DFT results

dissociative electron capture by B(NH₂)₂ in the gas phase giving B(NH₂) + NH₂⁻ by ωB97M-V//ωB97X-D3(BJ) (remark: not checked against measurements) → thermodynamic energy threshold E_thr at 0 K 3.14 eV
gas-phase InF₂(OH) fragmentation yielding InF₂ and OH by B2GP-PLYP-D3(BJ)//ωB97X-D3(BJ) (remark: not checked against measurements) → 0 K bond dissociation energy 3.38 eV
a-InGaZnO₄ (6.9 OH/nm²), C atom (bonded to H and 2 C) of intact adsorbed hexafluoroacetylacetone (enol), coverage 0.86 per nm² by HSE06 ΔSCF on r2SCAN+rVV10 geometries (remark: its lab check passed, but had no case like this; one small patch, and a learned potential made the glass; the surface is metastable, as it has a lower form; at best metastable, as a reacted form is lower; a bond of the surface opens) → C 1s core ionization energy (relative to the vacuum level of the surface with no adsorbate, calibrated using one experimental peak) 289.67 eV
gas-phase reaction Hf(nBu)(NMe2)3 → Hf(NMe2)3 + nBu by ωB97M(2)//PBE0-D3(BJ) (remark: not checked against measurements) → BDE at 298 K 322.6 kJ mol⁻¹
monoclinic HfO₂ [P2₁/c], substitutional N on the O site, charge 0, spin 1/2, on the O site with 3 Hf at a mean 2.08 Å, about C1 symmetry, nucleus: O with 3 Hf at 2.05 to 2.13 Å, 2.79 Å from the atom with the most spin by HSE06 (remark: this charge is never the stable one) → p contribution to the site's PAW-sphere spin magnetisation 0.021 electrons
α-cristobalite SiO2(101) with 4.9 single silanols per nm², then modified (added HCl: 0.6 per nm²), recoil ejection of Cl from the surface, kick along the outward normal to the Cl atom, which has 1 Cl-Si bond to the surface and lies 1.59 Å below the highest atom, 1.63 nm² cell at 0 K by PBEsol on r2SCAN geometries (remark: not checked against measurements) → frozen-geometry removal energy E_rem of neutral Cl 5.28 eV
1T-PtSe₂ monolayer, free-standing, with one top-side Se point vacancy and one Nb atom, where it lands from below by r2SCAN+rVV10 → atoms-in-molecules (AIM) charge on Nb 1.15 e, μ_Nb (Hirshfeld) 1.91 μB, total spin moment M_tot 5 μB, r_min(Nb–Se) 2.42 Å, r_min(Nb–Pt) 3.02 Å
Ar + Ga system (two neutral atoms in free space), lowest electronic state found, spin-unrestricted by scalar-relativistic r2SCAN → ⟨S**2⟩ at r = 0.2 Å 3.76, ⟨S**2⟩ at r = 0.25 Å 0.75, ⟨S**2⟩ at r = 0.3 Å 0.75, ⟨S**2⟩ at r = 0.35 Å 0.75, ⟨S**2⟩ at r = 0.4 Å 0.77, ⟨S**2⟩ at r = 0.45 Å 0.76
bare W(110), CF3COOH adsorbed, 1.13 nm² cell by r2SCAN+rVV10 → adsorption-induced dipole moment per cell, positive if its positive end points away from the surface 0.04 e Å, work-function shift on adsorption -0.08 eV, ΔE_ZPE of adsorption -0.01 eV, harmonic entropy change of adsorption, ΔS_ads(250 °C, 1 bar) -203 J/(mol K)
TiN(111) ending in a complete oxygen layer at the would-be nitrogen sites, with every third O atom bonded to H, MoO2Cl2 adsorbed, 0.93 nm² cell by transition-state theory on rev-vdW-DF2//r2SCAN+rVV10 (remark: not checked against measurements; crowded by its periodic images; the adsorbed molecule is an ion) → Arrhenius E_des for intact molecular desorption at 250 °C 0.98 eV, log10 k_des (k_des in s⁻¹) for desorption of the intact molecule at 150 °C 5.8, log10 k_des (k_des in s⁻¹) for desorption of the intact molecule at 250 °C 8.1, log10 k_des (k_des in s⁻¹) for desorption of the intact molecule at 350 °C 9.6, log10 k_des (k_des in s⁻¹) for desorption of the intact molecule at 450 °C 10.6
hydroxylated m-ZrO₂(1̄11) with 4.5 × 10¹⁴ bridging OH/cm², tetrakis(dimethylamido)hafnium adsorbed on a full inhibitor layer of aniline (bound by aniline + OH* → C6H6N* + H2O; 2.3 per nm²), less one molecule per cell,, 1.33 nm² cell, gas at 10 Pa by transition-state theory on optB88-vdW//r2SCAN+rVV10 (remark: not checked against measurements; with estimated vibrations) → common logarithm of the fraction of sites occupied by the intact molecule at equilibrium at 250 °C, disregarding reactions -3.2
clean Ge(001)-2×1, reaction SiH3CH3(g) → SiH2CH3* + H* (dissociative adsorption; SiH2CH3 goes to the Sn atom and H to the Ge atom) at neighbouring atoms of two dimers in one row (bare Ge and bare Sn), 2.56 nm² cell by transition-state theory on rev-vdW-DF2//r2SCAN+rVV10 (remark: r2SCAN+rVV10 missed its lab check on barriers) → base-10 logarithm of the per-site rate (s⁻¹, per free site) of barrier crossing from the gas at 1 Torr and 300 °C -1.7, base-10 logarithm of the per-site rate (s⁻¹, per free site) of barrier crossing from the gas at 1 Torr and 400 °C -1.1, base-10 logarithm of the per-site rate (s⁻¹, per free site) of barrier crossing from the gas at 1 Torr and 500 °C -0.7, common logarithm of the rate constant in s⁻¹ for the adsorbed reactant to cross the barrier at 300 °C 6.1, common logarithm of the rate constant in s⁻¹ for the adsorbed reactant to cross the barrier at 400 °C 7.1, common logarithm of the rate constant in s⁻¹ for the adsorbed reactant to cross the barrier at 500 °C 7.8